crystal & case & functional & bond length d(I-Sn) [Å] \\
\hline
gaseous tin tetraiodide (SnI4) & I atom (bonded to Sn; one of 4 alike), isolated gas-phase molecule & r2SCAN+rVV10 & 2.68 \\